DFT results

| Crystal | Space group | Case | Method | Remark | Change in relaxed work of separation per Pd atom (bulk-to-surface segregation energy, negative if embrittling) [eV] | Relative change in relaxed cleavage energy compared with the pristine crystal [%] | Relaxed W_sep (total for the two surfaces) [J/m²] |
|---|---|---|---|---|---|---|---|
| TaN | P-6m2 | cleavage through a sheet of Pd on Ta sites in the (10-10) plane, WC-type structure, 2.95 Pd per nm² or 1 per 4 primitive cells of the plane, neutral cell, cut between atomic planes 1.70 Å apart, with N outermost on one side and Ta on the other | RPBE on rescaled r2SCAN geometries | not checked against measurements; may be of another magnetic state; the clean faces are a reconstruction, which may need heat to form | -0.50 | -7.9 | 2.69 |